Calculated properties

- Cs2MgPuBr6 [Fm-3m]: r²SCAN+rVV10 effective valence band density of states (300 K) 1e+21 cm^-3, VB1–VB2 splitting in the spin channel of the VBM 0.00 eV